Simulation summary

r2SCAN+rVV10 run on Li2Pb2NpO6 (lithium lead neptunium oxide) [P-3] finished: principal EFG component Vzz at the O site = 5.11 ×10²¹ V/m², asymmetry parameter η of the O EFG tensor = 0.22, absolute value of the nuclear quadrupole coupling constant of oxygen = 3.16 MHz, frequency of the uppermost O NQR line = 0.940 MHz
DFT (r2SCAN) run on intermetallic Ag3GaAl6 [P-3m1] finished: principal EFG component Vzz at the Ga site = -2.91 ×10²¹ V/m², asymmetry parameter η of the Ga EFG tensor = 0.00, absolute value of the nuclear quadrupole coupling constant of gallium = 12.0 MHz, frequency of the uppermost Ga NQR line = 6.02 MHz
r2SCAN+U run on LiNiCo2F8 (lithium nickel cobalt fluoride) [Cmmm] finished: principal EFG component Vzz at the Li site = -0.04 ×10²¹ V/m², principal EFG component Vzz at the Ni site = 0.47 ×10²¹ V/m², asymmetry parameter η of the Ni EFG tensor = 0.20, absolute value of the nuclear quadrupole coupling constant of nickel = 1.84 MHz, frequency of the uppermost Ni NQR line = 0.927 MHz, principal EFG component Vzz at the Co site = 11.5 ×10²¹ V/m²
DFT (r2SCAN) run on KHSeO3 [P-1] finished: principal EFG component Vzz at the K site = 0.80 ×10²¹ V/m², asymmetry parameter η of the K EFG tensor = 0.61, absolute value of the nuclear quadrupole coupling constant of potassium = 1.17 MHz, frequency of the uppermost K NQR line = 0.621 MHz, principal EFG component Vzz at the H site = 2.86 ×10²¹ V/m², asymmetry parameter η of the H EFG tensor = 0.13